Calculations on Na2ThPuN4 [P2/m] with r2SCAN shifted to the HSE06 gap yield a refractive index nb at 589 nm of 0.98, a refractive index at 589 nm for light polarized almost perpendicular to the bc plane of 2.49 and a 589 nm refractive index for polarization 3° off the c-axis of 3.63.
With r2SCAN+rVV10 shifted to the HSE06 gap, we obtain for RbAg2Zn2Br7 [R32, no. 155] an ordinary index no at 589 nm (E ⊥ c) of 1.72 and a c-axis refractive index at 589 nm of 1.63.
Calculations on TlBaIO6 [P-31c, no. 163] with r2SCAN shifted to the HSE06 gap yield an ordinary index no at 589 nm (E ⊥ c) of 1.94 and a c-axis refractive index at 589 nm of 1.85.
With r2SCAN+rVV10 shifted to the HSE06 gap, we obtain for BaS [P63/mmc] an ordinary index no at 589 nm (E ⊥ c) of 2.19 and a c-axis refractive index at 589 nm of 2.31. Experiment gives BaS (B1, rock salt, Fm-3m) a refractive index of 2.155 (at 589 nm). Experiment gives BaS (Fm-3m) a refractive index of 2.16 (at 590 nm).
Calculations on CaPb2S3 [Immm, no. 71] with r2SCAN+rVV10 shifted to the HSE06 gap yield a refractive index along the a axis at 589 nm of 3.31, a refractive index nb at 589 nm of 4.06 and a c-axis refractive index at 589 nm of 3.38.
Calculations on KCu(HSeO3)2Cl [P2/c, no. 13] with r2SCAN shifted to the HSE06 gap yield a refractive index nb at 589 nm of 1.71, a refractive index at 589 nm for light polarized almost perpendicular to the bc plane of 1.72 and a 589 nm refractive index for polarization 7° off the c-axis of 1.83.
With r2SCAN shifted to the HSE06 gap, we obtain for Cs2BaCu2H6 [C2/m, no. 12] a 589 nm refractive index for polarization 47° off the c-axis of 1.98, a n(589 nm) at 24° from the a axis of 2.03 and a refractive index nb at 589 nm of 2.06.
Calculations on SrSnBr4 [P2/m, no. 10] with r2SCAN+rVV10 shifted to the HSE06 gap yield a refractive index along the a axis at 589 nm of 2.05, a refractive index nb at 589 nm of 2.14 and a c-axis refractive index at 589 nm of 2.15.
With r2SCAN shifted to the HSE06 gap, we obtain for K3PrPm2O6 [C2/m, no. 12] a refractive index at 589 nm normal to the ab plane of 1.80, a refractive index along the a axis at 589 nm of 1.90 and a refractive index nb at 589 nm of 1.90.
Calculations on K2PdCl2F4 [I4/mmm, no. 139] with r2SCAN shifted to the HSE06 gap yield an ordinary index no at 589 nm (E ⊥ c) of 1.75 and a c-axis refractive index at 589 nm of 2.18.
Calculations on PtAuF6 [P-1, no. 2] with r2SCAN shifted to the HSE06 gap yield a refractive index at 589 nm for light polarized almost perpendicular to the bc plane of 1.89, a refractive index at 589 nm in a direction 13° from the b axis of 2.21 and a 589 nm refractive index for polarization 14° off the c-axis of 2.24.
Calculations on Ba2ZrTe2S2 [I4/mmm, no. 139] with r2SCAN+rVV10 shifted to the HSE06 gap yield an ordinary index no at 589 nm (E ⊥ c) of 3.58 and a c-axis refractive index at 589 nm of 3.31.
Calculations on Ba2Cr2Ti4O13 [C2/m] with r2SCAN+U shifted to the HSE06 gap yield a refractive index at 589 nm in a direction 3° from the b axis of 2.14, a n(589 nm) at 3° from the a axis of 2.14 and a refractive index at 589 nm normal to the ab plane of 2.27.
Calculations on Al2O3 [Cmc21] with r2SCAN shifted to the HSE06 gap yield a refractive index along the a axis at 589 nm of 1.54, a refractive index nb at 589 nm of 1.54 and a c-axis refractive index at 589 nm of 1.55. When Al2O3 (corundum, R-3c) is measured, the refractive index is 1.77 (at 589 nm, in the basal plane). When Al2O3 (phase not stated) is measured, the refractive index is 1.76 (at 630 nm, along c).
With r2SCAN shifted to the HSE06 gap, we obtain for Cm2ReO5 [I4/m] an ordinary index no at 589 nm (E ⊥ c) of 2.67 and a c-axis refractive index at 589 nm of 2.74.
With r2SCAN+U+rVV10 shifted to the HSE06 gap, we obtain for Ga2VI8 [C2/m, no. 12] a refractive index nb at 589 nm of 2.14, a n(589 nm) at 27° from the a axis of 2.25 and a 589 nm refractive index for polarization 25° off the c-axis of 2.30.
With r2SCAN+rVV10 shifted to the HSE06 gap, we obtain for Al2Se5 [C2/m] a n(589 nm) at 57° from the a axis of 2.43, a 589 nm refractive index for polarization 20° off the c-axis of 3.43 and a refractive index nb at 589 nm of 4.02.
With r2SCAN+rVV10 shifted to the HSE06 gap, we obtain for Ba2ZnHfS5 [Cmc21] a refractive index along the a axis at 589 nm of 2.65, a refractive index nb at 589 nm of 2.57 and a c-axis refractive index at 589 nm of 2.45.
Calculations on CsTl2TmCl6 [R3, no. 146] with r2SCAN+rVV10 shifted to the HSE06 gap yield an ordinary index no at 589 nm (E ⊥ c) of 1.85 and a c-axis refractive index at 589 nm of 1.82.
Calculations on K2Ca2BiSb [P4mm, no. 99] with r2SCAN shifted to the HSE06 gap + spin-orbit coupling yield an ordinary index no at 589 nm (E ⊥ c) of 3.29 and a c-axis refractive index at 589 nm of 3.24.
Calculations on K3Ho3PaS8 [R-3m, no. 166] with r2SCAN+rVV10 shifted to the HSE06 gap yield an ordinary index no at 589 nm (E ⊥ c) of 2.31 and a c-axis refractive index at 589 nm of 2.07.
Calculations on Li8CoN3 [C2/m, no. 12] with r2SCAN shifted to the HSE06 gap yield a 589 nm refractive index for polarization 16° off the c-axis of 2.68, a n(589 nm) at 24° from the a axis of 2.77 and a refractive index at 589 nm in a direction 27° from the b axis of 3.00.
Calculations on AcBiPa2O8 [Pmmm, no. 47] with r2SCAN shifted to the HSE06 gap yield a refractive index along the a axis at 589 nm of 2.38, a refractive index nb at 589 nm of 2.41 and a c-axis refractive index at 589 nm of 2.37.
Calculations on Hg7InS6Cl5 [P-1, no. 2] with r2SCAN+rVV10 shifted to the HSE06 gap yield a refractive index at 589 nm in a direction 40° from the b axis of 2.34, a 589 nm refractive index for polarization 54° off the c-axis of 2.48 and a 589 nm refractive index for polarization 51° off the c-axis of 2.54.
Calculations on LiTaO3 [R-3c] with r2SCAN shifted to the HSE06 gap yield an ordinary index no at 589 nm (E ⊥ c) of 2.16 and a c-axis refractive index at 589 nm of 2.21. In experiments on LiTaO3 (R3c), the refractive index is 2.176 (single crystal, in the basal plane, n0) and the refractive index is 2.2 (at 600 nm, along c).
With r2SCAN+rVV10 shifted to the HSE06 gap, we obtain for Rb2PaU2S6 [C2/m, no. 12] a refractive index nb at 589 nm of 1.82, a n(589 nm) at 6° from the a axis of 1.91 and a principal refractive index at 589 nm (axis nearly normal to the ab plane) of 2.21.
With r2SCAN+rVV10 shifted to the HSE06 gap, we obtain for RbInTe2 [I4/mcm, no. 140] an ordinary index no at 589 nm (E ⊥ c) of 2.75 and a c-axis refractive index at 589 nm of 3.09.
Calculations on HgInUBr6 [P-31c, no. 163] with r2SCAN+U shifted to the HSE06 gap yield an ordinary index no at 589 nm (E ⊥ c) of 1.76 and a c-axis refractive index at 589 nm of 1.96.
Calculations on K3LiPu2O6 [C2/m, no. 12] with r2SCAN shifted to the HSE06 gap yield a principal refractive index at 589 nm (axis nearly normal to the ab plane) of 1.81, a refractive index nb at 589 nm of 2.02 and a n(589 nm) at 6° from the a axis of 2.10.
Calculations on La6TeO12 [R-3] with r2SCAN shifted to the HSE06 gap yield an ordinary index no at 589 nm (E ⊥ c) of 2.00 and a c-axis refractive index at 589 nm of 1.99.
Calculations on C22H16Cl2CuN8O8 [P-1, no. 2] with r2SCAN+rVV10 shifted to the HSE06 gap yield a refractive index at 589 nm in a direction 42° from the b axis of 1.53, a 589 nm refractive index for polarization 39° off the c-axis of 1.95 and a refractive index at 589 nm for light polarized almost perpendicular to the bc plane of 2.09.
With r2SCAN shifted to the HSE06 gap, we obtain for arsenopyrite-type RhP2 [P21/c] a n(589 nm) at 15° from the a axis of 4.65, a refractive index nb at 589 nm of 4.91 and a 589 nm refractive index for polarization 37° off the c-axis of 5.12.